Relaxed structures from a DFT study of these cases:
- rutile TiO2 with 2 Y for Ti and 1 Mo for Ti in 16 formula units; lowest arrangement found, stress-free
- anatase TiO2 with 2 Y for Ti and 1 Mo for Ti in 16 formula units; lowest arrangement found, stress-free
- α-PbO2-type TiO2 with 2 Y for Ti and 1 Mo for Ti in 16 formula units; lowest arrangement found, stress-free

They can include metastable forms, forms that only their symmetry keeps from distorting, and reference structures, such as a clean host or a free molecule. Many lattices were held, and may come from another functional. Learned potentials proposed many of the starting structures, and made any amorphous part.

A crystal, started in the rutile structure (1 Mo, 32 O, 13 Ti and 2 Y atoms), loosely relaxed in PBEsol with the lattice free:
48
Lattice="4.5854 4.5507 6.0582 4.5335 4.6223 -6.0735 -4.7588 4.7961 -6.1138" pbc="T T T"
O 0.679 8.363 -10.617
O 1.191 10.777 -9.194
Ti -0.173 9.379 -9.041
O -1.491 8.011 -8.847
Ti 2.052 7.133 -7.698
O 0.75 8.525 -7.613
O 3.099 12.642 -6.452
O 1.171 6.081 -6.443
O 3.104 7.821 -6.312
Ti -0.241 4.776 -6.163
O -3.378 6.13 -6.085
Ti -4.595 4.653 -5.906
O 0.793 4.032 -4.607
O -1.005 5.708 -4.627
Y 2.084 6.829 -4.612
O 0.66 8.6 -4.575
O 3.552 10.01 -4.624
O 3.654 5.253 -4.539
O 5.365 8.257 -4.55
O -1.52 3.325 -3.158
Ti -0.236 4.783 -3.199
O -1.546 7.989 -3.161
O 5.812 10.663 -3.157
Ti 4.346 9.267 -3.1
O 3.114 7.817 -2.902
Mo -0.13 9.394 -2.936
O 1.197 6.033 -2.773
Ti 6.692 7.024 -1.59
O 5.386 8.314 -1.576
O 0.746 8.469 -1.646
O 3.496 10.12 -1.61
O 0.847 3.684 -1.509
O -1.039 5.54 -1.536
O 3.657 5.507 -1.506
Ti 2.315 6.827 -1.507
Ti 2.207 2.447 -1.405
Ti -0.185 4.673 -0.186
O 5.896 6.008 -0.173
O 3.162 3.209 0.037
O 1.3 6.031 0
O 3.044 7.87 -0.016
Ti 4.599 4.673 0.071
Ti 2.153 2.404 1.514
O 3.662 5.553 1.491
Ti 2.215 6.818 1.48
Y 6.971 7.035 1.486
O 5.918 5.937 3.13
O 3.578 5.527 4.267

A crystal, started in the rutile structure (1 Mo, 32 O, 13 Ti and 2 Y atoms), relaxed in PBEsol with the lattice free:
48
Lattice="4.5956 4.624 6.0564 4.5967 4.6171 -6.0519 -4.6799 4.7018 -6.0511" pbc="T T T"
O 0.822 8.566 -10.581
Ti -0.063 9.293 -9.18
Ti -2.373 6.937 -7.586
O 0.9 8.483 -7.595
Ti 2.264 6.922 -7.48
O -1.357 7.944 -6.405
Ti -0.164 4.676 -5.992
O 1.364 6.064 -5.992
O 3.162 7.904 -5.983
O 1.381 10.753 -6.029
O 3.15 12.559 -6.019
O 3.647 10.335 -4.554
O 0.878 3.716 -4.545
O -0.91 5.467 -4.51
O 3.738 5.6 -4.524
Ti 2.297 6.897 -4.531
O 0.856 8.312 -4.511
O 5.452 8.662 -4.527
Ti 4.373 9.438 -3.155
O 3.217 3.262 -3.062
O 3.189 7.925 -3.072
Ti 0.157 9.272 -3.129
O 1.342 10.754 -3.103
Ti -0.097 4.581 -2.959
O 1.407 6.065 -3.045
O -1.366 3.232 -2.857
O 6.018 6.099 -2.831
O 5.85 10.652 -2.703
O -1.334 7.966 -2.628
Ti 2.27 6.97 -1.577
O 0.862 3.743 -1.505
O -0.978 5.548 -1.522
O 3.748 5.592 -1.511
Mo 6.796 7.031 -1.451
O 0.915 8.498 -1.492
O 3.587 10.172 -1.491
O 5.545 8.327 -1.418
O 1.289 6.069 -0.302
Ti 4.603 4.632 -0.187
Ti 0.065 0.133 -0.109
O 1.407 1.485 -0.093
Ti -0.062 4.648 -0.09
O 3.252 7.884 -0.146
Y 2.496 2.603 1.515
O 3.683 5.175 1.512
Y 2.197 6.816 1.528
Ti 6.895 7.12 1.541
O 3.707 5.594 4.62

A crystal, started in the rutile structure (1 Mo, 32 O, 13 Ti and 2 Y atoms), relaxed in r2SCAN+rVV10 with the lattice free:
48
Lattice="4.5902 4.6198 6.075 4.5902 4.6161 -6.0721 -4.6702 4.6966 -6.0721" pbc="T T T"
O 0.823 8.568 -10.617
Ti -0.069 9.289 -9.208
Ti -2.391 6.969 -7.614
O 0.91 8.471 -7.622
Ti 2.266 6.918 -7.508
O -1.343 7.933 -6.423
Ti -0.062 9.316 -6.254
O 1.38 10.747 -6.052
Ti -0.167 4.686 -6.025
O 1.366 6.057 -6.016
O 3.164 7.896 -6.007
O 3.147 12.551 -6.043
O 0.88 3.711 -4.557
O 3.645 10.325 -4.571
O -0.91 5.453 -4.528
O 3.731 5.597 -4.543
Ti 2.286 6.9 -4.542
O 0.859 8.306 -4.525
O 5.441 8.657 -4.543
Ti 4.368 9.434 -3.15
O 3.214 3.259 -3.076
O 1.404 6.057 -3.058
O 3.19 7.914 -3.082
Ti 0.156 9.277 -3.128
O 1.346 10.744 -3.112
Ti -0.089 4.581 -2.969
O -1.353 3.23 -2.863
O 6.006 6.096 -2.839
O 5.848 10.642 -2.718
O -1.328 7.948 -2.638
Ti 2.269 6.963 -1.578
O 0.875 3.737 -1.511
O -0.978 5.541 -1.527
O 3.745 5.58 -1.517
Mo 6.786 7.026 -1.464
O 0.923 8.486 -1.5
O 3.583 10.165 -1.497
O 5.539 8.322 -1.438
O 1.287 6.06 -0.301
O 3.259 7.872 -0.154
Ti 0.065 0.131 -0.102
O 1.4 1.482 -0.102
Ti -0.073 4.655 -0.071
Y 2.489 2.596 1.517
O 3.683 5.167 1.518
Y 2.204 6.817 1.531
Ti 6.882 7.115 1.537
O 3.711 5.579 4.616

A crystal, started in the rutile structure (1 Mo, 32 O, 13 Ti and 2 Y atoms), relaxed in LDA with the lattice free:
48
Lattice="4.5512 4.5788 6.004 4.5494 4.5829 -6.0056 -4.6183 4.6505 -6.007" pbc="T T T"
O 0.828 8.487 -10.513
Ti -0.033 9.218 -9.083
O 0.929 8.41 -7.548
Ti 2.278 6.865 -7.432
O -1.301 7.864 -6.389
Ti -0.038 9.235 -6.159
Ti -0.157 4.634 -5.983
O 1.353 5.994 -5.961
O 1.37 10.654 -5.972
O 3.137 7.822 -5.944
O 0.874 3.69 -4.503
O -0.9 5.417 -4.484
O 3.695 5.546 -4.498
Ti 2.243 6.835 -4.502
O 0.848 8.233 -4.486
O 5.403 8.591 -4.499
O 3.623 10.239 -4.529
O 3.16 7.838 -3.059
Ti 4.34 9.343 -3.102
O 3.197 3.239 -3.031
Ti -0.08 4.541 -2.985
O 1.378 5.995 -3.028
Ti 0.163 9.2 -3.05
O -1.345 3.193 -2.856
O 5.958 6.064 -2.853
O 5.788 10.547 -2.675
O -1.287 7.885 -2.594
Ti 2.275 6.906 -1.569
Ti 2.23 2.27 -1.528
O 0.86 3.695 -1.504
O -0.997 5.495 -1.507
O 3.726 5.539 -1.51
O 0.939 8.417 -1.48
O 3.54 10.059 -1.482
Mo 6.745 6.939 -1.448
O 5.475 8.246 -1.428
O 1.267 5.993 -0.325
Ti 0.075 0.154 -0.053
O 1.39 1.493 -0.067
Ti -0.067 4.612 -0.072
O 3.227 7.779 -0.138
O 7.752 7.805 0.023
Y 2.521 2.628 1.497
O 3.616 5.08 1.499
Y 2.154 6.718 1.506
Ti 6.85 7.061 1.522
O 5.963 6.004 2.914
O 3.704 5.532 4.534

A crystal, started in the columbite structure (1 Mo, 32 O, 13 Ti and 2 Y atoms), loosely relaxed in PBEsol with the lattice free:
48
Lattice="4.6276 5.5304 -0.081 4.6468 -5.5462 -0.0736 0.1669 0.0064 -9.9506" pbc="T T T"
O 8.31 -0.586 -9.807
O 3.61 -0.674 -9.55
O 3.427 2.117 -9.595
O 3.593 -3.37 -9.474
Ti 2.445 -1.837 -8.773
Ti 7.092 -1.712 -8.772
Ti 4.756 -4.526 -8.7
Ti 4.739 0.962 -8.653
O 6.081 -3.407 -8.034
O 1.19 -0.643 -7.966
O 5.799 -0.661 -7.928
O 6.012 2.081 -7.915
O 8.359 0.685 -7.246
O 3.529 3.446 -7.205
O 3.471 -2.139 -7.089
O 3.699 0.641 -7.066
Ti 4.904 4.515 -6.407
Ti 4.695 -1.021 -6.291
Ti 2.446 1.834 -6.266
Ti 7.13 1.793 -6.324
O 5.953 -2.19 -5.662
O 6.088 3.394 -5.569
O 1.287 0.629 -5.481
O 5.891 0.569 -5.383
O 8.553 -0.594 -4.968
O 3.528 -3.468 -4.651
O 3.457 2.091 -4.671
O 3.757 -0.71 -4.62
Ti 4.781 -4.694 -3.972
Ti 4.758 0.973 -3.933
Y 7.011 -1.547 -3.835
Ti 2.425 -1.79 -3.742
O 5.877 2.23 -3.231
O 5.919 -3.42 -2.886
O 1.227 -0.679 -2.928
O 5.607 -0.32 -2.66
O 8.348 0.329 -2.559
O 3.454 -2.086 -2.176
O 3.418 0.691 -2.061
O 3.461 3.301 -1.957
Y 6.932 1.541 -1.428
Mo 2.286 1.785 -1.26
Ti 4.651 4.53 -1.345
Ti 4.589 -0.979 -1.174
O 5.896 -2.106 -0.493
O 1.028 0.72 -0.462
O 5.856 3.435 -0.473
O 5.412 0.569 -0.278

A crystal, started in the columbite structure (1 Mo, 32 O, 13 Ti and 2 Y atoms), loosely relaxed in PBEsol with the lattice free:
48
Lattice="4.6137 5.5125 -0.0853 4.6647 -5.5547 -0.0593 0.1562 0.0232 -9.9385" pbc="T T T"
O 8.6 -0.591 -9.928
O 3.589 -3.442 -9.613
O 3.841 -0.715 -9.568
O 3.534 2.104 -9.615
Ti 4.908 -4.597 -8.89
Y 7.087 -1.551 -8.756
Ti 2.568 -1.8 -8.718
Ti 4.734 0.941 -8.719
O 5.914 2.216 -8.191
O 6.002 -3.446 -7.898
O 1.306 -0.684 -7.908
O 5.742 -0.325 -7.575
O 8.434 0.321 -7.529
O 3.529 -2.104 -7.129
O 3.566 0.691 -7.086
O 3.548 3.313 -6.905
Y 6.979 1.509 -6.433
Ti 4.834 4.532 -6.418
Ti 2.431 1.857 -6.284
Ti 4.637 -0.934 -6.119
O 5.937 -2.092 -5.426
O 1.027 0.688 -5.362
O 5.947 3.421 -5.426
O 5.512 0.567 -5.201
O 8.212 -0.575 -4.807
O 3.543 -3.374 -4.487
O 3.507 -0.665 -4.54
O 3.311 2.134 -4.538
Ti 7.027 -1.701 -3.881
Mo 4.706 -4.548 -3.792
Ti 2.308 -1.802 -3.721
Ti 4.551 1.008 -3.71
O 5.926 -3.485 -3.041
O 1.072 -0.63 -2.981
O 5.733 -0.719 -2.932
O 5.938 2.068 -2.944
O 8.286 0.627 -2.345
O 3.405 3.417 -2.225
O 3.391 -2.131 -2.124
O 3.609 0.639 -2.073
Ti 4.668 -1.035 -1.354
Ti 4.72 4.476 -1.38
Ti 6.906 1.763 -1.288
Ti 2.411 1.826 -1.201
O 5.885 -2.226 -0.677
O 5.976 3.335 -0.591
O 1.182 0.621 -0.515
O 5.784 0.543 -0.388

A crystal, started in the columbite structure (1 Mo, 32 O, 13 Ti and 2 Y atoms), loosely relaxed in PBEsol with the lattice free:
48
Lattice="4.6117 5.5175 -0.066 4.6435 -5.5437 -0.0676 0.1442 -0.0013 -9.9572" pbc="T T T"
O 8.222 -0.547 -9.782
O 3.54 -0.596 -9.555
O 3.397 2.154 -9.523
O 3.519 -3.311 -9.437
Ti 4.748 -4.498 -8.771
Ti 6.941 -1.681 -8.849
Ti 2.439 -1.802 -8.746
Ti 4.613 0.975 -8.7
O 6.009 -3.376 -8.005
O 1.145 -0.603 -7.951
O 5.73 -0.653 -7.904
O 5.92 2.108 -7.895
O 8.297 0.694 -7.221
O 3.444 3.46 -7.18
O 3.408 -2.093 -7.07
O 3.632 0.677 -7.045
Ti 6.965 1.742 -6.407
Ti 4.819 4.508 -6.435
Ti 4.653 -0.979 -6.256
Ti 2.474 1.958 -6.325
O 5.89 -2.153 -5.622
O 6.028 3.428 -5.542
O 5.835 0.609 -5.366
O 1.235 0.688 -5.414
O 8.528 -0.568 -4.942
O 3.541 -3.427 -4.653
O 3.417 2.133 -4.682
O 3.702 -0.669 -4.598
Mo 4.785 -4.546 -3.979
Y 7.002 -1.521 -3.806
Ti 4.615 1.017 -3.79
Ti 2.338 -1.725 -3.745
O 5.84 2.254 -3.215
O 5.846 -3.46 -2.99
O 1.176 -0.612 -2.929
O 5.618 -0.309 -2.643
O 8.29 0.382 -2.617
O 3.412 -2.051 -2.186
O 3.465 0.756 -2.12
O 3.415 3.371 -1.922
Y 6.908 1.595 -1.392
Ti 4.636 4.568 -1.252
Ti 4.52 -0.883 -1.228
Ti 2.339 1.843 -1.171
O 5.823 -2.062 -0.486
O 0.92 0.76 -0.466
O 5.82 3.451 -0.436
O 5.424 0.59 -0.237

A crystal, started in the columbite structure (1 Mo, 32 O, 13 Ti and 2 Y atoms), relaxed in PBEsol with the lattice free:
48
Lattice="4.6453 5.5487 -0.0777 4.6127 -5.5217 -0.0733 0.1631 0.004 -9.9548" pbc="T T T"
O 3.833 -0.341 -9.957
O 3.581 -3.447 -9.639
O 8.286 -0.703 -9.628
O 3.615 2.2 -9.334
Ti 7.012 -1.822 -8.897
Y 2.482 -1.595 -8.798
Ti 4.668 -4.598 -8.716
Ti 4.807 0.95 -8.725
O 5.734 -0.75 -7.98
O 5.987 -3.479 -7.912
O 6.029 2.076 -7.895
O 0.993 -0.597 -7.566
O 3.63 0.535 -7.201
O 8.237 0.592 -7.121
O 3.502 3.412 -7.008
O 3.528 -2.226 -6.933
Ti 4.758 -1.038 -6.281
Ti 7.096 1.777 -6.342
Ti 2.337 1.647 -6.227
Mo 4.675 4.463 -6.169
O 6.052 -2.169 -5.53
O 5.814 0.621 -5.534
O 5.936 3.428 -5.401
O 1.118 0.608 -5.317
O 3.696 -0.735 -4.675
O 8.317 -0.644 -4.694
O 3.496 2.046 -4.707
O 3.424 -3.452 -4.571
Ti 4.846 0.994 -3.924
Ti 6.969 -1.949 -3.801
Ti 4.629 -4.553 -3.724
Ti 2.505 -1.743 -3.629
O 5.911 -3.375 -3.119
O 5.914 -0.657 -3.063
O 6.062 2.13 -3.064
O 1.204 -0.602 -2.783
O 3.889 0.538 -2.411
O 8.345 0.682 -2.177
O 3.474 3.399 -2.195
O 3.502 -2.107 -2.132
Ti 4.799 -0.86 -1.427
Ti 6.971 1.791 -1.35
Ti 4.632 4.523 -1.287
Y 2.417 1.492 -1.202
O 5.853 3.287 -0.706
O 5.889 -2.124 -0.48
O 5.838 0.659 -0.504
O 1.014 0.295 -0.04

A crystal, started in the columbite structure (1 Mo, 32 O, 13 Ti and 2 Y atoms), loosely relaxed in r2SCAN+rVV10 with the lattice free:
48
Lattice="4.6416 5.5463 -0.0814 4.6174 -5.5263 -0.0695 0.1627 0.0107 -9.97" pbc="T T T"
O 3.839 -0.34 -9.977
O 3.587 -3.441 -9.652
O 8.281 -0.703 -9.641
O 3.619 2.204 -9.359
Ti 7.008 -1.827 -8.906
Y 2.487 -1.583 -8.801
Ti 4.66 -4.598 -8.728
Ti 4.811 0.961 -8.744
O 5.738 -0.745 -7.992
O 5.987 -3.478 -7.92
O 6.021 2.082 -7.899
O 0.987 -0.592 -7.564
O 3.62 0.526 -7.221
O 8.226 0.584 -7.133
O 3.502 3.404 -7.023
O 3.539 -2.233 -6.941
Ti 4.763 -1.04 -6.29
Ti 7.099 1.772 -6.348
Ti 2.335 1.643 -6.243
Mo 4.671 4.451 -6.181
O 6.051 -2.172 -5.534
O 5.815 0.618 -5.541
O 5.932 3.426 -5.409
O 1.121 0.608 -5.322
O 3.696 -0.727 -4.685
O 8.318 -0.645 -4.704
O 3.498 2.053 -4.719
O 3.429 -3.448 -4.576
Ti 4.84 0.996 -3.931
Ti 6.971 -1.944 -3.809
Ti 4.633 -4.551 -3.729
Ti 2.509 -1.735 -3.631
O 5.905 -3.366 -3.124
O 5.926 -0.654 -3.064
O 6.057 2.136 -3.068
O 1.214 -0.588 -2.778
O 3.893 0.531 -2.419
O 8.346 0.676 -2.18
O 3.478 3.395 -2.207
O 3.506 -2.11 -2.138
Ti 4.808 -0.864 -1.424
Ti 6.972 1.792 -1.359
Ti 4.625 4.515 -1.289
Y 2.407 1.483 -1.216
O 5.848 3.283 -0.703
O 5.886 -2.134 -0.476
O 5.844 0.655 -0.508
O 1.011 0.293 -0.03

A crystal, started in the columbite structure (1 Mo, 32 O, 13 Ti and 2 Y atoms), loosely relaxed in LDA with the lattice free:
48
Lattice="4.6074 5.4801 -0.0841 4.5817 -5.459 -0.0742 0.1709 0.0088 -9.8773" pbc="T T T"
O 3.81 -0.329 -9.902
O 3.564 -3.393 -9.563
O 8.23 -0.688 -9.555
O 3.594 2.179 -9.271
Ti 6.964 -1.816 -8.827
Y 2.477 -1.554 -8.728
Ti 4.797 0.938 -8.688
Ti 4.631 -4.543 -8.64
O 5.951 -3.429 -7.856
O 5.695 -0.736 -7.928
O 5.989 2.064 -7.841
O 0.993 -0.584 -7.5
O 3.602 0.523 -7.164
O 8.179 0.573 -7.066
O 3.468 3.358 -6.964
O 3.511 -2.204 -6.881
Ti 7.051 1.774 -6.297
Ti 4.74 -1.013 -6.237
Ti 2.335 1.622 -6.19
Mo 4.64 4.406 -6.124
O 6.015 -2.146 -5.495
O 5.771 0.612 -5.505
O 5.906 3.381 -5.355
O 1.108 0.596 -5.269
O 3.674 -0.716 -4.65
O 8.254 -0.64 -4.655
O 3.474 2.033 -4.679
O 3.401 -3.404 -4.531
Ti 4.816 0.977 -3.899
Ti 6.934 -1.931 -3.782
Ti 4.602 -4.505 -3.694
Ti 2.491 -1.712 -3.6
O 5.869 -3.33 -3.1
O 5.878 -0.638 -3.046
O 6.019 2.113 -3.047
O 1.199 -0.584 -2.748
O 3.852 0.518 -2.411
O 8.283 0.663 -2.159
O 3.447 3.346 -2.179
O 3.48 -2.1 -2.111
Ti 4.778 -0.859 -1.429
Ti 6.926 1.776 -1.351
Ti 4.585 4.471 -1.265
Y 2.392 1.457 -1.202
O 5.808 3.24 -0.705
O 5.843 -2.117 -0.485
O 5.795 0.642 -0.498
O 1.009 0.283 -0.021
